First-principles data

[rev-vdW-DF2//r2SCAN+rVV10] α-cristobalite SiO2(101) with 4.9 single silanols per nm², etch step (*O)2HfF2 + HF(g) → (*O)HfF3 + *OH (HF breaking the Hf-O back bond; once the site has reacted with 1 HF; Hf in place of the reacting Si atom; the site also has a dative bond to *OH), 1.63 nm² cell (remark: not checked against measurements; other bonds change too): reaction energy (from the separated reactants to the product, at the best site found) = -0.61 eV
[r2SCAN+rVV10//rev-vdW-DF2] the reaction NH2N* → NH2* + N* on Ru(10-15) (remark: not checked against measurements): reaction energy (each species adsorbed separately) = -2.15 eV
[rev-vdW-DF2//r2SCAN+rVV10] Ge(111) with one Cl bonded to every outermost Ge atom, etch step (*Ge)GeCl3 → *GeCl + GeCl2(g) (GeCl2 leaving; once the site has reacted with 2 HCl), surface unit cell of 1.25 nm² (remark: r2SCAN+rVV10 missed its lab check on desorption; includes the strain of a crowded layer): reaction energy (to the separated products) = -0.24 eV, desorption energy of the gaseous product = 0.32 eV
[optB88-vdW//rev-vdW-DF2] AlH2* → AlH* + H* on Mo(110) (remark: this method puts whole depositions too far uphill): reaction energy (each species adsorbed separately) = -0.15 eV
[r2SCAN+rVV10//rev-vdW-DF2] CF2O* → CFO* + F* on Ir(211) (remark: not checked against measurements): reaction energy (each species adsorbed separately) = -1.23 eV
[rev-vdW-DF2] decomposition of an adsorbed C6 chain to adsorbed CCCCC and a carbon adatom on the (111) surface of rhodium, chain-C6: a chain of bare carbon atoms (remark: not checked against measurements): reaction energy (each species adsorbed separately) = -0.18 eV
[r2SCAN+rVV10] clean (110) facet of W, reaction Hf(NMe2)4 → Hf(NMe2)3* + NMe2* (Hf(NMe2)4 = tetrakis(dimethylamido)hafnium) at a full inhibitor layer of (dimethylamino)trimethylsilane (bound by SiMe3(NMe2) → SiC5H14N* + ½ H2; 2.0 per nm²), 1.48 nm² surface unit cell (remark: not checked against measurements; other bonds change too; the inhibitors move aside, over an unknown barrier): reaction energy (from the separated reactants to the adsorbed products) = 0.79 eV
[optB88-vdW//rev-vdW-DF2] surface reaction AlFI2* → AlFI* + I* on the Al-terminated γ-TiAl(110) surface (remark: this method puts whole depositions too far uphill): reaction energy (each species adsorbed separately) = 0.15 eV
[HSE06-D3(BJ)//r2SCAN+rVV10] (2×1) Si(100) with F on every dimer atom, one each, etch step (*Ge)(*Si)SiF2 + F(g) → (*Si)SiF3 + *Ge• (F• breaking the Si-Ge back bond, from the Si side; once the site has reacted with 1 F2; Ge in place of one of the site's Si neighbours), surface unit cell of 1.18 nm² (remark: not checked against measurements; the path was followed in a higher electronic state): reaction energy (from the separated reactants to the product) = -3.96 eV
[r2SCAN+rVV10//rev-vdW-DF2] BH2OCH(CH2N(CH3)2)(CH3)* → dmap* + BH2* on Ni(111), dmap: 1-dimethylamino-2-propoxide (remark: not checked against measurements): reaction energy (each species adsorbed separately) = 0.16 eV
[rev-vdW-DF2] cleavage of hydrogen from surface-bound CH3CHCH, with CH3CCH and H both staying adsorbed, on Al3Ta(110) terminated by aluminum (remark: not checked against measurements): reaction energy (each species adsorbed separately) = 0.61 eV
[rev-vdW-DF2] reaction Ti(N(CH3)2)* → Ti* + N(CH3)2* on Si/Ti-terminated C54-TiSi2(131) (axes a < b < c) (remark: this method puts whole depositions too far uphill): reaction energy (each species adsorbed separately) = 0.65 eV